First-principles data

According to r2SCAN, HfSiTe4 (space group #36) has a holes' distance to the next band at their edge of 0.28 eV.
According to a calculation of effective masses (r²SCAN on HSE06's structure, without spin-orbit coupling), beta-NaFeO2-type ZnGeN2 has a holes' distance to the next band at their edge of 0.06 eV.
At the r²SCAN+U+rVV10 level, Ba16HgMn7I48 (space group P-1) shows a holes' distance to the next band at their edge of 0.09 eV, a holes' least distance to the next band, among the states near their edge of 0.00 eV and a distance from the holes' edge to the other spin's of 0.01 eV.